Calculated properties

The reaction SiH3Cl(g) → SiH2Cl* + H* (dissociative adsorption) at two top atoms that surface each other across a trough (bare Si and bare Si) on otherwise H-passivated Si(110) surface (1.25 nm² cell) was studied in RPBE//r2SCAN+rVV10 (remark: not checked against measurements), where its adsorption energy of the reactant before it reacts (negative values mean binding) equals 0.13 eV and its product energy referenced to the separated reactants equals -1.82 eV.